First-principles data

| Crystal | System | Theory | ⟨d(Pb–Cl)⟩ [Å] | Average Pb–O(hydroxide) bond length [Å] | Average Pb–O<sub>w</sub> bond distance [Å] | Number of hydrogen bonds donated to outer-sphere water molecules | Number of H-bonds accepted from outer-shell waters |
|---|---|---|---|---|---|---|---|
| aqueous [PbCl2(OH)(H2O)]⁻ | seesaw, singlet | B3LYP-D4/C-PCM with 12 explicit outer waters | 2.891 | 2.267 | 2.612 | 3 | 6 |